Simulation summary

compound & case & functional & remark & result \\
\hline
amorphous SiO$_{2}$ surface bearing 4.1 OH groups per nm² & reaction O-H* + AlMe2(OiPr) → O-AlMe(OiPr)* + CH4 (AlMe2(OiPr) = isopropoxodimethylaluminium) at a full inhibitor layer of acetic acid (bound by AcOH + OH* → C2H3O2* + H2O; 3.4 per nm²), less one molecule per cell,, 1.45 nm² slab cell, gas phase at 10 Pa & transition-state theory on ωB97M-V//r²SCAN+rVV10 & not checked against measurements; one patch of a glass that a learned potential made; the slab has a lower form; with estimated vibrations & log10 of the rate constant of the reaction from the adsorbed state in s⁻¹ (250 °C) 3.8 \\
amorphous Ta$_{2}$O$_{5}$ surface bearing 4.7 OH groups per nm² & reaction [C2H5O]* + Ru(tmm)(CO)3 → [C2H5O]Ru(tmm)(CO)2* + CO (Ru(tmm)(CO)3 = tricarbonyl(trimethylenemethane)ruthenium) at a full inhibitor layer of ethanol (bound by EtOH + OH* → C2H5O* + H2O; 4.7 per nm²), less one molecule per cell,, 1.27 nm² slab cell, gas phase at 10 Pa & transition-state theory on HSE06-D3(BJ)//r²SCAN+rVV10 & not checked against measurements; an unconfirmed saddle; one patch of a glass that a learned potential made; the slab has a lower form; with estimated vibrations & log10 of the rate constant of the reaction from the adsorbed state in s⁻¹ (250 °C) -6.1 \\
pristine Cu(111) & reaction iPrOH → C3H7O* + H* (by C-H scission; iPrOH = isopropanol), 0.88 nm² slab cell, gas phase at 10 Pa & transition-state theory on optB88-vdW//r²SCAN+rVV10 & r2SCAN+rVV10 missed its lab check on sticking probabilities; a structure isn't fully relaxed; with estimated vibrations & log10 of the rate constant of the reaction from the adsorbed state in s⁻¹ (250 °C) 0.8 \\
amorphous HfO$_{2}$ surface bearing 6.7 OH groups per nm² & reaction Hf(NMe2)4 → HfC8H24N4(H)* (in which the surface's O-H bond parts, with what it took from the surface in brackets; Hf(NMe2)4 = tetrakis(dimethylamido)hafnium) at a full inhibitor layer of pivalic acid (bound by tBuCOOH + OH* → C5H9O2* + H2O; 3.3 per nm²), 1.19 nm² slab cell, gas phase at 10 Pa & transition-state theory on HSE06-D3(BJ)//r²SCAN+rVV10 & not checked against measurements; an unconfirmed saddle; one patch of a glass that a learned potential made; with estimated vibrations & log10 of the rate constant of the reaction from the adsorbed state in s⁻¹ (250 °C) -8.4 \\
amorphous TiO$_{2}$ surface bearing 4.1 OH groups per nm² & reaction O-[C4H12NSi]* + Ti(NMe2)4 → O-Ti(NMe2)3* + [C4H12NSi]NMe2* (Ti(NMe2)4 = tetrakis(dimethylamido)titanium) at a full inhibitor layer of bis(dimethylamino)dimethylsilane (bound by SiMe2(NMe2)2 + H* → SiC4H12N* + C2H7N; 2.0 per nm²), 1.46 nm² slab cell, gas phase at 10 Pa & transition-state theory on HSE06-D3(BJ)//r²SCAN+rVV10 & not checked against measurements; from a constrained structure, not a true saddle; one patch of a glass that a learned potential made; the true top may be higher; with estimated vibrations & log10 of the rate constant of the reaction from the adsorbed state in s⁻¹ (250 °C) -5.3 \\
bare TiN(100) & reaction Ru(PhEt)(Et-chd) → Ru(PhEt)* + Et-chd* (Ru(PhEt)(Et-chd) = (1-ethyl-1,4-cyclohexadiene)(ethylbenzene)ruthenium) at a full inhibitor layer of butanal (bound by butanal → C4H7O* + ½ H2; 5.6 per nm²), less one molecule per cell,, 1.78 nm² cell, gas at 10 Pa & transition-state theory on optB88-vdW//r²SCAN+rVV10 & not checked against measurements; a structure isn't fully relaxed; from a constrained structure, not a true saddle; with estimated vibrations & log10 of the rate constant of the reaction from the adsorbed state in s⁻¹ (250 °C) -35.3 \\
hydroxylated monoclinic ZrO$_{2}$ ($\bar{1}$11) surface with a bridging OH density of 4.5 nm⁻² & reaction O-[C3H9Si]* + MoO2Cl2 → O-MoO2Cl* + [C3H9Si]Cl at a full inhibitor layer of (dimethylamino)trimethylsilane (bound by SiMe3(NMe2) + H* → SiC3H9* + C2H7N; 3.0 per nm²), less one molecule per cell,, 1.33 nm² slab cell, gas phase at 10 Pa & transition-state theory on ωB97M-V//r²SCAN+rVV10 & not checked against measurements; with estimated vibrations & log10 of the rate constant of the reaction from the adsorbed state in s⁻¹ (400 °C) 2.7 \\
H-terminated Si(100)-(2×1), one H per surface dimer atom & reaction HfCp(OMe)3 → Hf(C5H5)(OMe)2* + OMe* (opening one of the surface's Si-Si bonds; HfCp(OMe)3 = (cyclopentadienyl)trimethoxohafnium), 1.18 nm² slab cell, gas phase at 10 Pa & transition-state theory on rev-vdW-DF2//r²SCAN+rVV10 & this method missed its lab check on sticking probabilities; a lower path may exist; with estimated vibrations & log10 of the rate constant of the reaction from the adsorbed state in s⁻¹ (250 °C) -8.7 \\